Computed values

DFT-r2SCAN gives a (011) slab of orthorhombic HfTiIr in Imma a surface energy of 2.52 J/m2.